Formula  Space group  System  Functional  Result  lab value
C2H6O2  P212121  F on O's site, site 4a at 0.23 0.51 0.65  r2SCAN+rVV10 with HSE06 band edges  transition level above valence band (+1/-1) 3.14 eV; transition level below conduction band (+1/-1) 4.30 eV  -
InV$_{0.25}$P$_{0.75}$O$_4$  Cmcm  randomly mixed alloy  DFT-r2SCAN  formation energy -2.25 eV/atom  -
(110) B1 aluminum nitride surface  -  top layer half a layer of AlN, then AlN, from the bulk band edges  DFT-HSE06  ionization energy 5.61 eV  AlN (P63mc): ionisation energy 9.5 eV (air-exposed epitaxial film, unchanged after sputter and anneal, synchrotron ARUPS)
GeSeS  P21/c  F on S's site  DFT-HSE06  transition level above valence band (+1/0) 1.55 eV; transition level below conduction band (+1/0) 1.06 eV; transition level above valence band (0/-1) 1.77 eV; transition level below conduction band (0/-1) 0.84 eV  -